Simulation summary

Compound & Space group & Functional & Remark & Result \\
\hline
Nb6BiSb & Pm-3 & r²SCAN & - & second-order elastic constant C11 320 GPa; second-order elastic constant C12 102 GPa; second-order elastic constant C44 64.3 GPa \\
Mn2CrVSe6 & R3 & r²SCAN & - & second-order elastic constant C15 -1.8 GPa \\
C7H3NO4Zn & Pna2_1, #33 & r²SCAN+rVV10 & - & second-order elastic constant C11 23.4 GPa; second-order elastic constant C12 22.3 GPa; second-order elastic constant C13 19.9 GPa; second-order elastic constant C22 36.6 GPa; second-order elastic constant C23 33.6 GPa; second-order elastic constant C33 99.8 GPa \\
Pb3Cu3(PO4)4 & C2/c & r²SCAN & - & second-order elastic constant C44 30.9 GPa; second-order elastic constant C55 29.3 GPa; second-order elastic constant C66 31.9 GPa; second-order elastic constant C15 -9.5 GPa; second-order elastic constant C25 -6.4 GPa; second-order elastic constant C35 -9.9 GPa \\
Ag2Mg4Ca & P4_2/mnm, #136 & r²SCAN & - & second-order elastic constant C11 57.4 GPa; second-order elastic constant C12 38.8 GPa; second-order elastic constant C13 38.1 GPa; second-order elastic constant C33 73.5 GPa; second-order elastic constant C44 31.2 GPa; second-order elastic constant C66 26.5 GPa \\
Ga6PdRu5 & Immm, #71 & r²SCAN & - & second-order elastic constant C44 108 GPa; second-order elastic constant C55 98.6 GPa; second-order elastic constant C66 103 GPa \\
SnNiNd & Pnma, #62 & r²SCAN & - & second-order elastic constant C44 48.4 GPa; second-order elastic constant C55 41.2 GPa; second-order elastic constant C66 49.4 GPa \\
lead sesquioxide & P2_1/c, #14 & r²SCAN & - & second-order elastic constant C44 47.8 GPa; second-order elastic constant C55 29.3 GPa; second-order elastic constant C66 27.7 GPa; second-order elastic constant C15 -9.7 GPa; second-order elastic constant C25 6.0 GPa; second-order elastic constant C35 0.4 GPa \\
TiRbP2O7 & P2_1/c, #14 & r²SCAN+U & - & second-order elastic constant C11 80.4 GPa; second-order elastic constant C12 33.2 GPa; second-order elastic constant C13 29.6 GPa; second-order elastic constant C22 103 GPa; second-order elastic constant C23 27.8 GPa; second-order elastic constant C33 144 GPa \\
GaMnMgO4 & P4_122, #91 & r²SCAN+U & - & second-order elastic constant C11 349 GPa; second-order elastic constant C12 90.6 GPa; second-order elastic constant C13 126 GPa; second-order elastic constant C33 239 GPa; second-order elastic constant C44 100 GPa; second-order elastic constant C66 59.8 GPa \\
AuBaSe3 & P2_1/m, #11 & r²SCAN+rVV10 & elastically unstable & second-order elastic constant C46 -6.0 GPa \\
NaCl-type samarium bismuthide & - & r²SCAN+rVV10 & - & second-order elastic constant C11 149 GPa; second-order elastic constant C12 14.7 GPa; second-order elastic constant C44 23.0 GPa \\
triclinic perovskite bismuth nickelate & - & r²SCAN+U & - & second-order elastic constant C44 79.2 GPa; second-order elastic constant C55 71.1 GPa; second-order elastic constant C66 64.6 GPa; second-order elastic constant C14 -5.1 GPa; second-order elastic constant C15 -4.1 GPa; second-order elastic constant C16 -35.2 GPa \\
CuCa2Ge2Si & Fmmm, #69 & r²SCAN & - & second-order elastic constant C44 34.6 GPa; second-order elastic constant C55 69.5 GPa; second-order elastic constant C66 35.0 GPa \\
InCu2Sm2 & P4/mbm, #127 & r²SCAN & - & second-order elastic constant C11 101 GPa; second-order elastic constant C12 57.3 GPa; second-order elastic constant C13 62.1 GPa; second-order elastic constant C33 93.0 GPa; second-order elastic constant C44 36.7 GPa; second-order elastic constant C66 32.3 GPa \\
Tm2(C2O4)3·6H2O & P-1, #2 & r²SCAN+rVV10 & - & second-order elastic constant C11 69.5 GPa; second-order elastic constant C12 23.8 GPa; second-order elastic constant C13 49.9 GPa; second-order elastic constant C22 46.4 GPa; second-order elastic constant C23 25.3 GPa; second-order elastic constant C33 98.2 GPa \\
Ru2CoNb & Amm2, #38 & r²SCAN & - & second-order elastic constant C11 400 GPa; second-order elastic constant C12 153 GPa; second-order elastic constant C13 164 GPa; second-order elastic constant C22 367 GPa; second-order elastic constant C23 186 GPa; second-order elastic constant C33 392 GPa \\
Mn5ON4 & Immm, #71 & r²SCAN & - & second-order elastic constant C44 124 GPa; second-order elastic constant C55 85.2 GPa; second-order elastic constant C66 126 GPa \\
VSnCa2O6 & P2_1/c, #14 & r²SCAN+U & - & second-order elastic constant C46 5.1 GPa \\
La21Fe8Sn7C12 & Fm-3m & r²SCAN & - & second-order elastic constant C11 110 GPa; second-order elastic constant C12 39.5 GPa; second-order elastic constant C44 44.6 GPa \\
Zn4Ag3MgSr2 & P-4m2, #115 & r²SCAN & - & second-order elastic constant C11 63.1 GPa; second-order elastic constant C12 38.2 GPa; second-order elastic constant C13 49.3 GPa; second-order elastic constant C33 74.9 GPa; second-order elastic constant C44 20.2 GPa; second-order elastic constant C66 15.1 GPa \\
FeP2TeO8 & P-1 & r²SCAN+U & - & second-order elastic constant C24 -0.6 GPa; second-order elastic constant C25 -4.7 GPa; second-order elastic constant C26 4.1 GPa; second-order elastic constant C34 0.8 GPa; second-order elastic constant C35 -20.2 GPa; second-order elastic constant C36 3.7 GPa \\
Al2Ga2GeO8 & C2/m, #12 & r²SCAN & - & second-order elastic constant C46 -10.4 GPa \\
GaCuGeS4 & I-4, #82 & r²SCAN & - & second-order elastic constant C11 78.9 GPa; second-order elastic constant C12 35.7 GPa; second-order elastic constant C13 39.6 GPa; second-order elastic constant C33 85.1 GPa; second-order elastic constant C44 44.5 GPa; second-order elastic constant C66 47.8 GPa \\